Calculated properties

We ran rev-vdW-DF2 on Si2Cl6/Si-terminated TaSi2(10-12) with an Cl precoverage of 7.9 nm⁻² (cell cross-section 1.53 nm^2) (remark: the surface itself rearranges; the layer rearranges into a lower form than its reference; an adsorbed state may be short-lived; may include a further rebuilding of the surface) and found that its Cl-Si bond length within the adsorbate is 2.05 Å and its Si-Si bond length within the adsorbate is 2.34 Å.